DFT results

SiO2 in P41212, cleavage on the (101) plane, α-cristobalite structure, cut between atomic planes 0.43 Å apart, with O outermost on both sides
functional: r²SCAN
energy per unit area to pull the two half-crystals rigidly apart by 1.4 Å: 3.969 J/m²
energy per unit area to pull the two half-crystals rigidly apart by 1.9 Å: 4.427 J/m²
energy per unit area to pull the two half-crystals rigidly apart by 2.6 Å: 4.616 J/m²
energy per unit area to pull the two half-crystals rigidly apart by 3.6 Å: 4.679 J/m²
unrelaxed cleavage energy at full separation: 4.694 J/m²